DFT results

When Ni2B in I4/mcm is calculated with r2SCAN, the mean Bader charge on nickel atoms is 0.10 e and the mean Bader charge on boron atoms is -0.20 e.